We ran EAM (force field) on the NiCuAl (11-20) surface [P3m1] (film thickness 4.0 Å) and found that its surface energy σ is 1.62 J/m^2.

We ran DFT-PBEsol on the (11-20) surface of NiAs-type NiTe [P63/mmc] (7.9 Å film) and found that its work function Φ is 4.63 eV.

We ran MACE-MPA-0 (machine-learned potential) on Ta4Nb2C3 [Cm] and found that its mean atomic volume is 14.0 Å³/atom.

We ran MACE-MPA-0 (machine-learned potential) on VCoNiSi3 [R3m] and found that its mean atomic volume is 13.5 Å³/atom.